Calculated properties

We ran r2SCAN-L on Li2Si4O9 (lithium tetrasilicate) (Ccc2) (element: Si) and found that its mean ²⁹Si shielding derivative d⟨σ⟩/(dV/V) is 0.64 ppm per % and its maximum ²⁹Si NMR span Ω is 92 ppm.